Within mBEEF, Hf2W2N3 (space group Imm2) (-2% biaxial strain in the (010) plane) is found to have a mean density of states in a window of roughly ±0.2 eV centred on EF of 0.459 states/eV per atom.
Pb4N2HBr (space group R-3m) was studied in r2SCAN meta-GGA, where its mean density of states in a window of roughly ±0.2 eV centred on EF equals 0.130 states/eV per atom.
Mg2Cd3InCu2 (space group C222) (on the lattice of Mg2Cd3AgCu2) was studied in DFT (PBEsol) (remark: doubtful), where its mean density of states in a window of roughly ±0.2 eV centred on EF equals 0.371 states/eV per atom.
TaCu2Al (space group P63/mmc) was studied in SOGGA, where its mean density of states in a window of roughly ±0.2 eV centred on EF equals 0.266 states/eV per atom.
Ta3Ag (space group Cmmm) (under 8 GPa pressure) was studied in HSE12s, where its mean density of states in a window of roughly ±0.2 eV centred on EF equals 0.646 states/eV per atom, its average band velocity magnitude at EF equals 4.683 10⁵ m/s, its G_VRH equals 60.56 GPa, its modulus of elasticity (Hill average) equals 165.2 GPa, its Hill-averaged Poisson ratio equals 0.364 and its isotropic aggregate VP equals 4.245 km s⁻¹.
Sc3FeGa3Ge2 (space group P-62m) (+1% biaxial strain in the (10-10) plane) was studied in r2SCAN meta-GGA, where its mean density of states in a window of roughly ±0.2 eV centred on EF equals 0.244 states/eV per atom, its E_strained − E_unstrained equals 2.186 meV atom⁻¹ and its mean in-plane stress (negative in compression) equals 2.080 GPa.
BaPbScTiO6 (space group F-43m) was studied in DFT (PBEsol), where its mean density of states in a window of roughly ±0.2 eV centred on EF equals 0.586 states/eV per atom, its spin polarization around the Fermi energy equals -43.53 % and its maximum atom-resolved spin moment equals 0.150 μ_B.
BaAg2AlS4 (space group I-42m) was studied in vdW-DF-cx, where its mean density of states in a window of roughly ±0.2 eV centred on EF equals 0.404 states/eV per atom.
Within WC, Nb4GaC2P (space group P-6m2) (under 3 GPa pressure) is found to have a mean density of states in a window of roughly ±0.2 eV centred on EF of 0.372 states/eV per atom.
Re3Ir (space group Pm-3m) (in the unit cell of Mn3Ir) was studied in HSE06 hybrid DFT, where its mean density of states in a window of roughly ±0.2 eV centred on EF equals 0.581 states/eV per atom and its average band velocity magnitude at EF equals 6.860 10⁵ m/s.
MnFe3Si4 (space group R3) was studied in DFT (PBEsol), where its mean density of states in a window of roughly ±0.2 eV centred on EF equals 0.782 states/eV per atom, its spin polarization around the Fermi energy equals -20.67 % and its maximum atom-resolved spin moment equals 0.513 μ_B.
Within DFT-LDA, MnFe3 (space group R-3m) (uniaxial strain ∥ [0001]: +2.4%) is found to have a mean density of states in a window of roughly ±0.2 eV centred on EF of 1.317 states/eV per atom, an average band velocity magnitude at EF of 2.582 10⁵ m/s, a spin polarization around the Fermi energy of 46.64 % and a maximum atom-resolved spin moment of 1.965 μ_B.